Calculated properties

| Formula | Case | Functional | Remark | Result |
|---|---|---|---|---|
| thermal ALD of MoSi2 on Mo/Si-terminated tetragonal MoSi2(110) from Mo((CH3)3CN)2(N(CH3)2)2, then SiH3N(CH3)2 | doses: 10 Pa for 2 s then 100 Pa for 10 s, with 5 s purges | a mean-field microkinetic model on optB88-vdW//rev-vdW-DF2 (worse than guessing on published processes) | this model missed its lab check; growth from the precursor alone may be false; the model has no sink for the precursor's carbon, so any that stays limits growth; saturation is unsure, as dense layers rebuild the surface; no growth of MoSi2, with solid Si3N4 favoured; that may be false, as this functional puts deposition too far uphill; not yet steady | net Mo GPC at 200 °C 0.080 atoms/nm²; net Si GPC at 200 °C 0.00 atoms/nm² |
| tetragonal GeO2 | vacant Ge site (VGe), spin-polarized, total moment 2 μB at charge state 0 and 1 μB at charge state -1 | DD-r2SCAN + one-dimensional multiphonon theory with HSE06 coupling | the same atoms are lower as another defect; other routes probably dominate; such values missed their lab check badly, and real capture can be far faster | direct MPE hole capture cross section at 300 K (initial charge -1) 3.3e-22 cm² |
| amorphous InGaZnO4 | O atom (neighbours In at 2.06 Å (which has 4 O), In at 2.07 Å (4 O), In at 2.17 Å (6 O); 2.48 Å from the defect) at an O vacancy (charge +2; the missing O was bonded to 3 In; nearest metals In at 2.1 Å, In at 2.2 Å, In at 2.4 Å, Ga at 3.2 Å and In at 3.3 Å) | r2SCAN with half a core hole | such values missed their lab check; a learned potential made the glass | O K-edge NEXAFS onset shift referenced to the same atom without the defect -0.11 eV; change in oxygen K-edge X-ray absorption centroid energy from that of the same atom without the defect -0.26 eV |
| amorphous HfO2 with one added Zr atom | average of the lowest-energy sites of the cells | HSE06 on r2SCAN geometries | not checked against measurements; a learned potential made the glass; charge or spin leaves the guest in some cells | trap level Et − Ev (4+/3+) 4.00 eV; trap level Et − Ev (+/0) 4.63 eV |
| Y-W co-doped m-HfO2 (P21/c), 12.5 cat% Y and 6.25 cat% W | zero stress, one Hf26Y4W2O64 special quasirandom structure (SQS) | r2SCAN+rVV10 | - | effective CN of O 3.3; mean bond length at O sites 2.122 Å |
| c-BN | Cr in an interstitial position (Cr_i), uncharged | PBEsol (partly with r2SCAN force constants) + T-matrix and Boltzmann transport | the same calculation in r2SCAN missed its lab check; may not be converged in the phonon mesh; from a small supercell, whose images affect the defect strongly; rough, as a distortion around the defect is nearly unstable | κL at 300 K with 1 × 10¹⁷ defects/cm³ 861 W m-1 K-1; phonon heat conductivity for 1 × 10¹⁸ defects per cubic centimetre at 300 K 805 W m-1 K-1; κph (T = 300 K, n_def = 1 × 10¹⁹ cm⁻³) 551 W m-1 K-1; phonon thermal conductivity at 300 K and a defect density of 1 × 10²⁰ cm⁻³ 176 W m-1 K-1 |
| amorphous In-Ga-Zn oxide (In:Ga:Zn = 1:3:6) | O atom (bonded to 1 In and 3 Zn; to 1 In, 1 Ga and 2 Zn without the defect; 3.96 Å from the defect) at an O vacancy (charge +2; the missing O was bonded to 1 Ga and 2 Zn; nearest metals Zn at 2.3 Å, Zn at 2.4 Å, Zn at 2.9 Å, Ga at 3.0 Å and Ga at 3.1 Å) | DFT (r2SCAN) | not checked against measurements; a learned potential made the glass; includes a lasting rearrangement of the glass; without the cell's charged background, about 0.2 eV higher per unit of positive charge; with the core hole its sign may differ | O 1s binding energy shift in the initial-state approximation, relative to the O mean in the pristine film -0.40 eV; initial-state O 1s core-level shift (CLS) from the same atom's binding energy in the pristine structure 0.18 eV |
| GaN (gallium nitride) | complex of a vacant Ga site and Sc replacing Ga (VGa–ScGa), charge 0, spin 3/2, about Cs symmetry, nucleus: N with 3 Ga at 1.92 to 1.94 Å, with the most spin, mean of 2 alike | r2SCAN on HSE06 geometries | - | ¹⁴N nuclear quadrupole coupling constant 3.60 MHz; N↑ − N↓ in the atom's Voronoi cell 0.775 electrons |